{"formula": "(010)-oriented Ba2MoO3F4 surface", "sg": "Cc, no. 9", "xc": "r2SCAN", "surface energy per unit area [J m-2]": 0.49}
{"formula": "(001)-oriented ordered inverse spinel Mg2TiO4 surface", "xc": "PBEsol", "surface energy per unit area [J m-2]": 1.10}
{"formula": "(100)-oriented inverse perovskite Sr3GeO surface", "sg": "Pnma, no. 62", "xc": "r2SCAN", "surface energy per unit area [J m-2]": 0.64}
{"formula": "HfCu4Ag", "sg": "F-43m", "case": "(100) surface", "xc": "r2SCAN", "surface energy per unit area [J m-2]": 1.83}
{"formula": "TaW2Mo2", "sg": "R-3m", "case": "(11-20) surface", "xc": "r2SCAN", "surface energy per unit area [J m-2]": 3.22}
{"formula": "(20-21)-oriented PdCuSb2 surface", "sg": "P-3m1, no. 164", "xc": "r2SCAN", "surface energy per unit area [J m-2]": 0.73}
{"formula": "CdBeTe2", "sg": "P41212", "case": "(101) surface", "xc": "r2SCAN+rVV10", "surface energy per unit area [J m-2]": 0.40}
{"formula": "(013)-oriented LaY5W4Sb2O24 surface", "sg": "P2, no. 3", "xc": "PBEsol", "surface energy per unit area [J m-2]": 0.71}
{"formula": "(110)-oriented MgAuIn surface", "sg": "F-43m, no. 216", "xc": "PBEsol", "surface energy per unit area [J m-2]": 0.88}
{"formula": "(100)-oriented Ca5Mg4V6O24 surface", "sg": "I4_122, no. 98", "xc": "r2SCAN", "remark": "may be polar", "surface energy per unit area [J m-2]": 1.16}
{"formula": "(100)-oriented Li2Mg2Mo3O8 surface", "sg": "Cm, no. 8", "xc": "PBEsol", "remark": "may be polar", "surface energy per unit area [J m-2]": 0.95}
{"formula": "(010)-oriented BeZnSi2As4 surface", "sg": "Pc, no. 7", "xc": "r2SCAN", "surface energy per unit area [J m-2]": 0.85}
{"formula": "(103)-oriented W2Fe2GaSb surface", "sg": "I-42d, no. 122", "case": "without spin polarization", "xc": "r2SCAN+rVV10", "surface energy per unit area [J m-2]": 2.94}
{"formula": "(0001)-oriented anti-CdI2-type Ti2O surface", "sg": "P-3m1, no. 164", "xc": "PBEsol", "surface energy per unit area [J m-2]": 1.86}
{"formula": "(102)-oriented LiCa4GaAs2Te3 surface", "sg": "P2/m, no. 10", "xc": "r2SCAN+rVV10", "surface energy per unit area [J m-2]": 0.56}
{"formula": "(010)-oriented LuHfTaN4 surface", "sg": "P2_1, no. 4", "xc": "r2SCAN", "surface energy per unit area [J m-2]": 1.70}
{"formula": "(210)-oriented BaPbAlTaO6 surface", "sg": "F-43m, no. 216", "xc": "r2SCAN", "surface energy per unit area [J m-2]": 1.18}
{"formula": "Ga2SnBi2", "sg": "I4/mmm", "case": "(103) surface", "xc": "r2SCAN+rVV10", "remark": "perhaps lowered by a distortion", "surface energy per unit area [J m-2]": 0.45}
{"formula": "(132)-oriented Nb3W2Si3C surface", "sg": "C2/m, no. 12", "xc": "r2SCAN+rVV10", "surface energy per unit area [J m-2]": 2.46}
{"formula": "(114)-oriented VW surface", "sg": "Imma, no. 74", "xc": "r2SCAN", "surface energy per unit area [J m-2]": 3.44}
{"formula": "(111)-oriented InGaI3 surface", "sg": "P2_1/c, no. 14", "xc": "r2SCAN+rVV10", "surface energy per unit area [J m-2]": 0.21}
{"formula": "(20-3)-oriented Ti8TaW11N20 surface", "sg": "Pm, no. 6", "xc": "r2SCAN", "surface energy per unit area [J m-2]": 2.69}
{"formula": "(100)-oriented Cs2BaSrH6 surface", "sg": "P2_1/c, no. 14", "xc": "r2SCAN", "surface energy per unit area [J m-2]": 0.34}
{"formula": "(11-28)-oriented LiSr2AsSe surface", "sg": "P6_3/mmc, no. 194", "xc": "r2SCAN+rVV10", "surface energy per unit area [J m-2]": 0.84}
{"formula": "TlTaO3", "sg": "Pm-3m", "case": "(110) surface", "xc": "r2SCAN+rVV10", "surface energy per unit area [J m-2]": 0.98}
{"formula": "SrTaO3", "sg": "Pnma", "case": "(101) surface", "xc": "r2SCAN", "surface energy per unit area [J m-2]": 1.19}
{"formula": "(100)-oriented Tl2TiO3 surface", "sg": "P2_1/m, no. 11", "xc": "r2SCAN", "surface energy per unit area [J m-2]": 0.26}
{"formula": "(001)-oriented Pb15PdS32 surface", "sg": "I4, no. 79", "xc": "r2SCAN", "surface energy per unit area [J m-2]": 0.31}
{"formula": "(210)-oriented Ba3SnO5 surface", "sg": "P4/mmm, no. 123", "xc": "r2SCAN+rVV10", "surface energy per unit area [J m-2]": 1.07}
{"formula": "(110)-oriented MgPd2Al surface", "sg": "Fm-3m, no. 225", "xc": "r2SCAN", "surface energy per unit area [J m-2]": 1.28}
{"formula": "(1-12)-oriented Ge4Se3S surface", "sg": "P-1, no. 2", "xc": "r2SCAN+rVV10", "surface energy per unit area [J m-2]": 0.33}
{"formula": "(111)-oriented KIr2PtGa4 surface", "sg": "P4/mmm, no. 123", "xc": "r2SCAN", "remark": "perhaps lowered by a distortion", "surface energy per unit area [J m-2]": 0.72}